Calculated properties

formula  case  functional  remark  result
non-crystalline In–Ga–Zn oxide with [In]:[Ga]:[Zn] = 3:2:1  O atom (bonded to 1 Ga and 2 Zn; 1.98 Å from the defect) at interstitial H (charge +1; as a hydroxyl; nearest metals In at 2.6 Å, In at 2.7 Å, In at 2.7 Å, Ga at 2.8 Å and In at 3.0 Å)  DFT (r2SCAN)  not checked against measurements; a learned potential made the glass; without the cell's charged background, about 0.2 eV higher per unit of positive charge; with the core hole its sign may differ  ΔE_B(O 1s, initial state) with respect to the pristine-film O average -0.10 eV; O 1s BE shift (initial state only, same atom, defective minus pristine) 0.08 eV
baddeleyite-type HfO2  complex formed by Ca replacing Hf and Si replacing Hf (Ca_Hf–Si_Hf), charge -1, spin 1/2, about C1 symmetry, nucleus: O with 1 Si at 1.83 Å and 2 Hf at 2.12 Å, 2.48 Å from the atom with the most spin  hybrid DFT (HSE06)  this charge is never the stable one  smallest-magnitude principal value of the ¹⁷O hyperfine tensor 0.25 MHz; ¹⁷O HFC principal value A_ii (second largest in magnitude) 0.34 MHz; largest-magnitude principal value of the ¹⁷O hyperfine tensor -9.43 MHz; core contribution to the ¹⁷O Fermi contact term 2.46 MHz